Computed values

Hf2ZrFe9 (space group R-3m) / PBEsol+DMFT / largest paramagnetic-state d-shell local moment at long times 1.348 Bohr magnetons / largest instantaneous d-electron local moment 2.173 Bohr magnetons
(001)-oriented tetragonal HoTiGe surface (space group P4/nmm), 7.6 Å film / PBEsol+DMFT / largest paramagnetic-state d-shell local moment at long times 0.382 Bohr magnetons / largest instantaneous d-electron local moment 1.658 Bohr magnetons / QP mass enhancement 1.366
MnFe2Al (space group I4/mmm) / PBEsol+DMFT / largest paramagnetic-state d-shell local moment at long times 2.322 Bohr magnetons / largest instantaneous d-electron local moment 2.785 Bohr magnetons
ZrMn6AlSn5 (space group P-6m2), Sb substituting for Sn (site 2 of 4), 20% Sb / PBEsol+DMFT / largest paramagnetic-state d-shell local moment at long times 2.182 Bohr magnetons / largest instantaneous d-electron local moment 2.769 Bohr magnetons